{"formula": "H-containing O vacancy near the interface of Al₂O₃ on an As-terminated In₀.₅Ga₀.₅As(001) surface", "case": "a-Al₂O₃ region, 1.8 Å from interface 1 (top face of As-terminated In₀.₅Ga₀.₅As(001) facing Al₂O₃)", "xc": "TASK", "remark": "one site in one model; the same calculation in HSE06 missed its lab check", "E(+1/-1) − EV, with EV of In₀.₅Ga₀.₅As [eV]": 0.50}